{"compound": "Ag2HgGeTe2S2", "space_group": "C2", "system": "Bi on Ge's site", "method": "r²SCAN+rVV10, against HSE06's band edges", "defect's donor level, below the conduction-band bottom [eV]": 0.39, "defect's acceptor level, above the valence-band top [eV]": 0.61, "defect's deepest level, from the nearer band edge [eV]": 0.39, "peak of the defect's emission [eV]": 0.09, "defect's classical barrier to capture [eV]": 0.01}
{"compound": "Fe3Al2Si3", "space_group": "P-1", "system": "Au_i defect", "method": "r²SCAN, against HSE06's band edges", "defect's donor level, below the conduction-band bottom [eV]": 0.54, "defect's deepest level, from the nearer band edge [eV]": 0.46}
{"compound": "ZnInAsSe", "space_group": "R3m", "system": "Cu_i defect", "method": "a hydrogen-like model (on r²SCAN+rVV10's band mass)", "remark": "a hydrogen-like estimate", "defect's donor level, below the conduction-band bottom [eV]": 0.01, "defect's deepest level, from the nearer band edge [eV]": 0.01}
{"compound": "barium orthotitanate", "space_group": "P2_1/c", "system": "C_i defect", "method": "r²SCAN, against HSE06's band edges", "defect's donor level, below the conduction-band bottom [eV]": 2.44, "defect's acceptor level, above the valence-band top [eV]": 3.58, "defect's deepest level, from the nearer band edge [eV]": 2.68}
{"compound": "Cd3BeS4", "space_group": "I-42m", "system": "Ga_Be defect", "method": "a hydrogen-like model (on r²SCAN's band mass)", "remark": "a hydrogen-like estimate", "defect's donor level, below the conduction-band bottom [eV]": 0.04, "defect's deepest level, from the nearer band edge [eV]": 0.04}
{"compound": "TeSe", "space_group": "P1", "system": "S_i defect", "method": "r²SCAN+rVV10, against HSE06's band edges", "defect's donor level, below the conduction-band bottom [eV]": 0.94, "defect's acceptor level, above the valence-band top [eV]": 0.87, "defect's deepest level, from the nearer band edge [eV]": 0.15}
{"compound": "calcium zinc oxysulfide", "space_group": "P6_3mc", "system": "Cu_Zn defect", "method": "r²SCAN, against HSE06's band edges", "defect's donor level, below the conduction-band bottom [eV]": 3.59, "defect's acceptor level, above the valence-band top [eV]": 1.51, "defect's deepest level, from the nearer band edge [eV]": 1.51, "peak of the defect's emission [eV]": 1.98, "defect's classical barrier to capture [eV]": 1.81}
{"compound": "barium tetratitanate", "space_group": "Pmmn", "system": "S_i defect", "method": "r²SCAN, against HSE06's band edges", "defect's donor level, below the conduction-band bottom [eV]": 1.60, "defect's acceptor level, above the valence-band top [eV]": 2.87, "defect's deepest level, from the nearer band edge [eV]": 1.84}